Computed values

[AM05] α-CrSr2O4 in I4/mmm: mean density of states in a window of roughly ±0.4 eV centred on EF = 0.355 states/eV per atom, spin polarization near EF = 89.19 %, maximum local spin moment = 1.778 μ_B
[PBEsol] GaPd2Mn in P4/mmm, neutral Mn monovacancy, supercell of 32 atoms: mean density of states in a window of roughly ±0.4 eV centred on EF = 0.454 states/eV per atom, spin polarization near EF = -52.86 %, M_tot per cell = 30.42 μ_B, maximum local spin moment = 3.927 μ_B
[HSE06] Fe2NiTe2, Co substituting for Fe in a sheet, 1 in 8: mean density of states in a window of roughly ±0.4 eV centred on EF = 0.252 states/eV per atom, spin polarization near EF = 23.26 %, M_tot per cell = 26.99 μ_B, maximum local spin moment = 3.249 μ_B
[r2SCAN] Cu5Ni3 in Cmmm (remark: doubtful: the average over energy may be far from the value at the Fermi level itself, and can even change the other way): mean density of states in a window of roughly ±0.4 eV centred on EF = 1.018 states/eV per atom
[PBEsol+SOC] Hf5Ge3 in P63/mcm: mean density of states in a window of roughly ±0.4 eV centred on EF = 0.528 states/eV per atom
[r2SCAN+D3(BJ)+SOC] GaPd5P in P4/mmm, Al dopant on a Ga site, sublattice concentration 1/4: mean density of states in a window of roughly ±0.4 eV centred on EF = 0.176 states/eV per atom
[r2SCAN] Ni5As2 in Ibam: mean density of states in a window of roughly ±0.4 eV centred on EF = 0.632 states/eV per atom
[r2SCAN+rVV10] FeGe2 (iron digermanide) in I4/mcm, Ru dopant on a Fe site, sublattice concentration 1/8: mean density of states in a window of roughly ±0.4 eV centred on EF = 0.409 states/eV per atom, spin polarization near EF = -9.76 %, M_tot per cell = 11.94 μ_B, maximum local spin moment = 2.076 μ_B
[HSE12s] Al3RhNb2 in P63/mmc: mean density of states in a window of roughly ±0.4 eV centred on EF = 0.502 states/eV per atom
[r2SCAN] Zr3HfN4 in P4/mmm: mean density of states in a window of roughly ±0.4 eV centred on EF = 0.324 states/eV per atom
[HSE12s] AuPd3La2Sb4 in P-4m2: mean density of states in a window of roughly ±0.4 eV centred on EF = 0.301 states/eV per atom
[r2SCAN] AlIrFe6 in C2/m: mean density of states in a window of roughly ±0.4 eV centred on EF = 0.502 states/eV per atom, spin polarization near EF = -27.10 %, maximum local spin moment = 3.017 μ_B
[BEEF-vdW] PdTi2Si2 in C2/m: mean density of states in a window of roughly ±0.4 eV centred on EF = 0.634 states/eV per atom
[r2SCAN] Si4CSn3 in P-4m2: mean density of states in a window of roughly ±0.4 eV centred on EF = 0.222 states/eV per atom
[HSE12s] PdNi2Ge4 in R-3m, Pt substituting for Ni, 1 in 8: mean density of states in a window of roughly ±0.4 eV centred on EF = 0.271 states/eV per atom
[r2SCAN+D3(BJ)] Pt3Nb2S2Se8 in C2/m: mean density of states in a window of roughly ±0.4 eV centred on EF = 0.333 states/eV per atom